{"formula": "WTeSe/MoSSe van der Waals heterostructure", "xc": "HSE06 with r2SCAN's spin-orbit shift", "computed energy gap of MoSSe [eV]": 1.94, "computed energy gap of WTeSe [eV]": 1.49}
{"formula": "I4/mcm W5Si3(110) on Cmcm Al2TiO5(010)", "xc": "r2SCAN+rVV10", "remark": "this method failed a lab check: work of separation", "interface separation energy [J/m2]": 1.46}